First-principles data

A surface O atom (bonded to Sn, and to W of the adsorbate; 0.1 Å above the adsorbate-free surface's top heavy atom) beside the adsorbed product of the step O-H* + WF6 → O-WF5* + HF on hydroxylated rutile SnO₂(110) with surface densities of 4.7 terminal and 4.7 bridging OH per nm² (coverage 0.78 per nm²) was studied in r2SCAN ΔSCF on r2SCAN+rVV10 geometries (remark: its lab check passed, but had no case like this; the product may have lower forms), where its O 1s core-level binding energy (CLBE, from the surface's pre-adsorption vacuum level, aligned to one measured peak) equals 536.92 eV, its O 1s chemical shift referenced to the substrate's own O 1s line equals 0.92 eV, its O 1s BE shift from the substrate line (initial-state part only) equals 0.63 eV and its relaxation contribution to the O 1s chemical shift with respect to the substrate peak equals 0.29 eV. Within r2SCAN with semicore states, an O atom (bonded to 3 Ga at 1.84 to 1.93 Å) in gallium zinc oxide (amorphous, 1 Ga per 1 Zn) (defect-free, quenched sample 4) (remark: such values missed their lab check; a learned potential made the glass) is found to have a ¹⁷O quadrupole coupling constant (C_Q) of 6.07 MHz. The reaction O-H* + Sn(OMe)4 → O-Sn(OMe)3* + MeOH (first ligand exchange) on α-Al₂O₃(0001) hydroxylated to 15.3 bridging OH/nm² (1.37 nm² cell) was studied in rev-vdW-DF2//r2SCAN+rVV10 (remark: r2SCAN+rVV10 missed its lab check on barriers), where its forward barrier from the adsorbed state equals 0.23 eV, its transition-state energy relative to the separated reactants equals -1.65 eV and its reverse barrier from the adsorbed products equals 0.21 eV. Within r2SCAN-D4/SMD//B3LYP-D4, the aqueous cleavage of the Ge-Ge bond of Ge(OH)2-Ge on an edge of a ten-atom cage cut from germanium and capped with H, as on a (100) face (a cluster model of germanium) by F⁻ (3 further explicit waters, etchant at 1 mol/L, associative path) (remark: this method missed its lab check; the change with temperature is unreliable; ωB97M-V's barriers for Ge and SiGe are far above those from measured etch rates) is found to have a log10 of the per-bond transition state theory rate in s⁻¹ at 80 °C in 1 M etchant of -3.6. An O atom (neighbours Ga at 1.92 Å (which has 6 O), In at 2.03 Å (4 O), In at 2.20 Å (6 O); 3.03 Å from the defect) at an O vacancy (charge 0; the missing O was bonded to 1 In and 2 Ga; nearest metals In at 1.3 Å, Ga at 1.6 Å, In at 3.5 Å, Ga at 3.5 Å and Ga at 3.5 Å) in indium gallium oxide (amorphous, 1 In per 1 Ga) (1 eV broadening, energy scale calibrated to ZnO's measured peak) was studied in r2SCAN with half a core hole (remark: such values missed their lab check; a learned potential made the glass; includes a lasting rearrangement of the glass), where its O K-edge absorption onset at a cross section of 0.25 Mb equals 530.53 eV, its spectral centroid Ec of the oxygen K-edge absorption in the range 528 to 548 eV equals 538.64 eV, its energy position of peak 1 of 2 in the O K-edge X-ray absorption near-edge structure equals 534.0 eV and its E_peak (O K-edge XAS, 2nd of 2 peaks) equals 540.6 eV. Within DD-r2SCAN, Sb on Ga's site in beta-Ga2O3 in C2/m (on the Ga site with 6 O neighbours at a mean 2.00 Å, net spin 0 μB at charge +2 and 1 μB at charge +1) (remark: one charge is never the lowest (negative U); such values missed their lab check) is found to have a vertical photoionisation energy for electron release from charge state +1 of 2.53 eV. A Cl atom (bonded to Al, and to Ga of the surface) of intact adsorbed AlMe2Cl on bare GaN(10-10) (coverage 1.01 per nm²) was studied in r2SCAN+rVV10 (remark: at best metastable, as a reacted form is lower), where its length of the Cl–Al bond equals 2.40 Å, its length of the Cl-Ga bond to the substrate equals 2.31 Å and its height along the surface normal, measured from the adsorbate-free slab's topmost heavy atom equals 2.3 Å. Within rev-vdW-DF2, the reaction Si2Cl6* → 2 SiCl3* on Ni/Si-terminated NiSi(010) (axes b < a < c) (remark: this method missed its lab check; a lower path, on which other bonds change too, may exist; DFT didn't follow the whole path) is found to have an activation energy from the adsorbed reactant of 0.27 eV and an apparent activation energy relative to the gas-phase reactant of -0.27 eV. the surface reaction AlI₃(ads) → AlI₂(ads) + I(ads) on RhAl(110) (Al/Rh termination, Al precoverage 15.8 nm⁻²) (1.01 nm² cell) was studied in RPBE//rev-vdW-DF2 (remark: the surface itself rearranges), where its activation energy from the adsorbed reactant equals 0.12 eV and its apparent activation energy relative to the gas-phase reactant equals -1.22 eV. An interstitial Ni atom in zirconium(IV) silicate in I4₁/amd (with the pure elements as reservoirs) was studied in r2SCAN with HSE06 band edges (remark: a lower state may be missing; not checked against measurements), where its E_form (EF at midgap) equals 2.73 eV and its thermodynamically stable charge state at EF = E_VBM + Eg/2 equals 2 e. Within RPBE on r2SCAN geometries, Hf at the Co position in cobalt disilicide in Fm3̄m (rich limits set by the pure elements or spontaneous vacancies, ignoring other compounds) (remark: not checked against measurements) is found to have a heat of solution of bulk hafnium at the Co-rich limit of 2.88 eV and a heat of solution of bulk hafnium at the Si-rich limit of 1.64 eV. Within rev-vdW-DF2, an ordered monolayer of the phosphonic acid C7H9O3P (R-PO(OH)2 → RPO3H* + ½ H2, R = benzyl) on bare (110)-oriented molybdenum surface (4.77 molecules per nm², 2 per cell) (remark: this kind of calculation missed its lab check; such changes were mostly too negative) is found to have a change in work function after coating (Δφ) of -2.33 eV.